According to r2SCAN with the gap of HSE06, with independent particles, orthorhombic Mg$_{2}$SiSe$_{4}$ in Pnma, no. 62 has an extinction coefficient k of the film at 193 nm of 1.64 and an optical constant n of the film at a wavelength of 193 nm of 2.58.
According to r2SCAN+rVV10, with independent particles, In4S in I4/m has an extinction coefficient k of the film at 193 nm of 1.94 and an optical constant n of the film at a wavelength of 193 nm of 0.58.
According to r2SCAN, with independent particles, half-Heusler yttrium platinum bismuth has an extinction coefficient k of the film at 193 nm of 2.59 and an optical constant n of the film at a wavelength of 193 nm of 1.68.
According to r2SCAN+rVV10, with independent particles, tetragonal BiSnIn in I4mm, no. 107 has an extinction coefficient k of the film at 193 nm of 1.96, an optical constant n of the film at a wavelength of 193 nm of 0.27 and an absorber thickness for OD = 3 at λ = 193 nm of 62 nm.
At the r2SCAN+U with the gap of HSE06, with independent particles level, monoclinic ScCu$_{2}$O$_{4}$ in C2/c, no. 15 shows an extinction coefficient k of the film at 193 nm of 0.64 and an optical constant n of the film at a wavelength of 193 nm of 1.94.
At the r2SCAN, with independent particles level, hexagonal Al$_{3}$Ir in P6$_{3}$/mmc, no. 194 shows an extinction coefficient k of the film at 193 nm of 2.98, an optical constant n of the film at a wavelength of 193 nm of 2.32 and an absorber thickness for OD = 3 at λ = 193 nm of 34 nm.
At the r2SCAN+rVV10, with independent particles level, tetragonal BiGa$_{2}$As in I$\bar{4}$2d, no. 122 shows an extinction coefficient k of the film at 193 nm of 2.38 and an optical constant n of the film at a wavelength of 193 nm of 0.99.
At the r2SCAN, with independent particles level, MgAg4In in C2/m shows an extinction coefficient k of the film at 193 nm of 1.24, an optical constant n of the film at a wavelength of 193 nm of 0.94 and an absorber thickness for OD = 3 at λ = 193 nm of 91 nm.